{"formula": "trigonal V3Br7Cl", "sg": "No. 156", "xc": "r2SCAN", "average spin moment per V atom including induced moments [μB]": 2.33}
{"formula": "triclinic C6H14ClGdN10O7", "sg": "No. 2", "xc": "r2SCAN+rVV10", "average spin moment per Gd atom including induced moments [μB]": 7}